First-principles data

r2SCAN predicts that CaBi (space group P63/mmc) has a mean atomic volume of 34.8 Å³ per atom.
r2SCAN predicts that InMnVBr6 (space group P312) has a formation energy of -1.21 eV per atom.
PBEsol+SOC predicts that Mg3Y2La (space group P4/mmm) (at the lattice parameters of Mg3Y2Sc) has an electronic DOS in a window of about ±0.2 eV centered on the Fermi energy of 1.020 states/eV per atom.
HSE06 predicts that Ca2Co3Au (space group R-3m) has a mean atomic volume of 18.5 Å³ per atom.
r2SCAN+rVV10 predicts that Ti4Mo3Pt (space group Pmmm) has a mean atomic volume of 15.4 Å³ per atom.
LDA gives K2SeS (space group P63mc) (+1.5% biaxial strain in the (0001) plane) a calculated band gap Eg of 1.14 eV.
r2SCAN gives Ba4Ga3Si5 (space group P3m1) a density ρ of 4.730 g/cc, an average nearest-neighbor distance of 2.752 Å, a lattice parameter a of 8.393 Å, a unit cell dimension c of 5.173 Å, an average bond length from Si to its 3 closest atoms of 2.427 Å and an average bond length from Ga to its 3 closest atoms of 2.435 Å.
PET-OMat-S (machine-learned potential) gives SiGe13 (space group I-4m2) a formation energy of 0.00 eV per atom.
HSE06 predicts that Ba2ZrTiN4 (space group I-4) has a calculated smallest valence-to-conduction band gap at the same k-point of 3.136 eV.
r2SCAN predicts that ZrRhAg2 (space group I4/mmm) has a mean atomic volume of 17.0 Å³ per atom.
LDA gives Pb4SnSSe4 (space group R3m) a formation energy of -0.60 eV per atom.
HSEsol gives HfMoWC2 (space group R3m) a calculated band gap Eg of 0.00 eV.